{"formula": "orthorhombic Sr2Mg5Ag5", "sg": "Pmmm", "xc": "DFT (r2SCAN)", "enthalpy of formation [eV atom⁻¹]": -0.2}
{"formula": "orthorhombic MoIr2", "sg": "Pnma", "xc": "DFT (PBEsol)", "enthalpy of formation [eV atom⁻¹]": -0.4}
{"formula": "monoclinic Sr5Zn2", "sg": "C2/c", "xc": "DFT (r2SCAN)", "enthalpy of formation [eV atom⁻¹]": -0.1}
{"formula": "Ta3NbS8", "sg": "Immm", "xc": "PET-OMAD-S (machine-learned potential)", "enthalpy of formation [eV atom⁻¹]": -1.0}
{"formula": "B19 TiPt", "sg": "Pmma", "xc": "hybrid DFT (HSE06)", "remark": "doubtful: it includes the strain energy of another functional's geometry", "enthalpy of formation [eV atom⁻¹]": -1.0}
{"formula": "tetragonal MgGeSb2", "sg": "I-42d", "xc": "DFT (r2SCAN)", "enthalpy of formation [eV atom⁻¹]": -0.1}
{"formula": "MgZr2As2", "sg": "P4/mbm", "xc": "DFT-LDA", "remark": "doubtful: it includes the strain energy of another functional's geometry", "enthalpy of formation [eV atom⁻¹]": -0.9}
{"formula": "tetragonal HfAu8", "sg": "I4/mmm", "xc": "DFT (PBEsol)", "enthalpy of formation [eV atom⁻¹]": -0.2}
{"formula": "Au4GeSb3", "sg": "Pm-3m", "xc": "vdW-DF-C09", "remark": "doubtful: it includes the strain energy of another functional's geometry", "enthalpy of formation [eV atom⁻¹]": 0.2}
{"formula": "AlNbO4", "sg": "I41md", "xc": "r2SCAN+D3(BJ)", "enthalpy of formation [eV atom⁻¹]": -3.1}
{"formula": "Pt3Pd", "sg": "P63/mmc", "xc": "r2SCAN+D3(BJ)-ATM", "enthalpy of formation [eV atom⁻¹]": 0.0}
{"formula": "Sr8S2TeSe5", "sg": "Immm", "xc": "DFT (r2SCAN)", "enthalpy of formation [eV atom⁻¹]": -2.3}